Computed values

## CaGeO3 wollastonite (P-1)
r2SCAN results
K$_{0}$: 88 GPa
observed: bulk modulus = 82 GPa (wollastonite)

## Cu2GeTe3 (Cc)
HSE06 results
calculated smallest direct band-gap energy E$_{g}$,dir: 0.31 eV
calculated E$_{g}$ (with SOC): 0.00 eV

## orthorhombic Li$_{2}$SiTeSe$_{2}$ (Cmc2$_{1}$)
derived from HSE06, and from the study of doping limits (r2SCAN+rVV10, against HSE06's band edges) results
doping-limit window width: 1.53 eV

## quaternary Heusler MnCoNiSn
r2SCAN results
shear elastic modulus: 78 GPa
modulus of elasticity: 201 GPa